Calculated properties

Crystal & Space group & Functional & Result \\
\hline
BaSbO$_{2}$Cl & Cmcm & r2SCAN & density 5.15 g/cm³; energy above competing phases -57 meV/atom; cohesive energy 4.64 eV/atom \\
Na$_{2}$HgF$_{4}$ & Cmmm & HSE06 & theoretical least direct gap 4.28 eV \\
PaOs & Cmcm & r2SCAN & shear modulus 29 GPa; Young's modulus 82 GPa \\
CaMnCuGe$_{2}$ & I$\bar{4}$m2 & PBE & density 5.53 g/cm³; energy above competing phases 25 meV/atom; cohesive energy 3.69 eV/atom; states at Fermi level 0.52 per eV per atom \\